Pnnm RuSb2(010) on P21/c Ca3WO6(001), fit 4 by r2SCAN+rVV10 with HSE06 band edges -> valence band offset (RuSb2 relative to Ca3WO6) 3.44 eV, conduction band offset (RuSb2 relative to Ca3WO6) -0.654 eV
C-type Dy2O3(110)/cubic GaSb(110) by r2SCAN+rVV10 with HSE06 band edges (remark: 4f levels left out) -> valence band offset (Dy2O3 relative to GaSb) -2.63 eV, conduction band offset (Dy2O3 relative to GaSb) 2.25 eV